First-principles data

Cr2CuNiO8 (C2/m, No. 12), (112)-oriented surface, O termination above 2 O, O and Cr, from the bulk band edges | DFT-HSE06 | IP: 8.35 eV
ordered In0.5Al0.5N (Pmc21, No. 26), O dopant on a N site (ON), Wyckoff site 2b, x = 0.5, y = 0.37, z = 0.15, at equilibrium with the host's decomposition phases | r2SCAN with HSE06 band edges | formation energy (charge +1, Fermi level at VBM): -1.51 eV | formation energy (charge 0, Fermi level at VBM): 0.96 eV
MnO3Si clinopyroxene, (010)-oriented surface, MnO2 termination above Mn, from the bulk band edges | DFT-HSE06 | EA: 2.31 eV
Sc2O3, Mg migration by the vacancy mechanism, bixbyite, on Sc's site, paired with a vacancy of Sc, charge -4 | RPA+ on r2SCAN's orbitals (remark: The guest and the vacancy have formal charges of one sign, so they may repel, and be kept together only by the definition; this method missed its lab check) | 3D migration barrier: 2.51 eV
As4BeMgSn2 (I-4, No. 82), Al dopant on a Be site (AlBe) | DD-RSH-CAM | (1+/0) level relative to the valence band maximum: 1.33 eV | (1+/0) level's depth below the conduction band minimum: 0.01 eV
alpha-Al2O3 (R-3c), La on Al's site next to a vacancy of Al | DFT-HSE06 (remark: La_Al–v_Al(0) can rearrange into a lower defect; the host may rearrange around La_Al–v_Al(0); La_Al–v_Al can rearrange into a lower defect) | total magnetization for charge state q = 0: 1 Bohr magnetons
HgSnSr (P63mc, No. 186), (0001)-oriented surface, Sr termination above Sn | DFT-r2SCAN | work function φ: 2.41 eV
Fe2ScF9 (P-3m1), (01-11) surface, ending in half a plane of F over Fe2ScF6, from the bulk band edges | r2SCAN+U | IP: 10.92 eV
C5H3ClCuNS (P21/c, No. 14), (10-1)-oriented surface, H termination above SCl, H and C | r2SCAN+rVV10 | specific surface energy: 0.21 J/m²
BiInSe (Pnma), neutral Bi vacancy, Bi-rich | r2SCAN+rVV10 | E_f (unrelaxed): 2.27 eV | change in net magnetisation: 1 Bohr magnetons
ClIPdTe (P-1, No. 2) | r2SCAN+rVV10 | monolayer electron affinity χ: 5.39 eV | vertical distance between the top and bottom atoms of a layer: 6.53 Å | bulk interlayer spacing: 7.64 Å | shortest distance between atoms in adjacent layers: 3.57 Å
AsO5Sb (P212121, No. 19), Mo dopant on an As site (MoAs) | r2SCAN with HSE06 band edges (remark: further charges may be stable) | unpaired electron count at charge +1: 0.00 | unpaired electron count at charge 0: 1